DFT results

Crystal	Case	Functional	Result
CdI2	ultrathin sheet	PET-OMAD-S (machine-learned potential)	mean in-plane Young's modulus of the sheet 21.37 N/m
cubic GeTe	-	GW (G0W0 from LDA)	computed smallest direct gap 0.397 eV